Be₂GeSiP₄ (space group I-4), temperature: 600, bands: hse06, doping: 21 by Boltzmann transport with scattering in proportion to the density of states (r²SCAN's bands fitted to HSE06's, with spin-orbit coupling) → S (n-type, 10²¹ cm⁻³, 600 K, 1/τ ∝ DOS) -37 μV/K, p-type Seebeck coefficient S (p = 10²¹ cm⁻³, T = 600 K, τ⁻¹ ∝ DOS) 53 μV/K